Simulation summary

trirutile-type NiTa2O6
functional: r2SCAN+U
rms vibrational amplitude of nickel along a single axis at T = 0 K: 0.039 Å
rms vibrational amplitude of tantalum along a single axis at T = 0 K: 0.030 Å
rms vibrational amplitude of oxygen along a single axis at T = 0 K: 0.053 Å

Mg2FeSbO6 in #146
functional: HSE06 hybrid DFT
high-frequency relative permittivity: 3.97
n: 1.99
birefringence: 0.008
reflectance R (hν < Eg): 0.110
electronic polarisability: 12.5 Å³ per formula unit